Compound	Space group	Case	Method	Remark	(2+/+) level relative to the valence band maximum [eV]	(2+/+) level's depth below the conduction band minimum [eV]	(+/0) level relative to the valence band maximum [eV]	(+/0) level's depth below the conduction band minimum [eV]	(0/-) level relative to the valence band maximum [eV]	(0/-) level's depth below the conduction band minimum [eV]
triclinic Ge4SSe3	P-1	Co interstitial defect (Co_i), ordered alloy	r2SCAN+rVV10 with HSE06 band edges	a lower state may be missing; less sure for a partly filled d or f shell; a charge may not be stable	0.17	1.28	0.74	0.72	0.81	0.65